Calculated properties

| Compound | Case | Functional | Remark | Result |
|---|---|---|---|---|
| C substituting for O, with H added, near the a-SiO2/a-InGaZnO4 interface | 1.2 Å from interface 1 on the amorphous SiO2 side | TASK | one site in one model; a metastable level in HSE06; includes a wider rearrangement of the stack; an unsure charge correction; its depth differs with its charge; the same calculation in HSE06 missed its lab check | transition level above valence band of amorphous InGaZnO4 (+2/+1) 0.56 eV |
| N substituting for O, with H added, near the a-Al2O3/a-InGaZnO4 interface | 2.7 Å from interface 2 on the amorphous InGaZnO4 side | TASK | one site in one model; the glass itself may hold the carrier; the passivant doesn't stay bonded at the defect; a nearby site is lower; a lower state of another sort isn't counted; includes a wider rearrangement of the stack; an unsure charge correction; its depth differs with its charge; the same calculation in HSE06 missed its lab check | transition level above valence band of amorphous InGaZnO4 (+6/+3) 0.64 eV |